According to HISS, Ta2Ni3PdAu2 (space group #72) (Ibam ordering, 25% unlike pairs) has a calculated band-gap energy of 0.0 eV.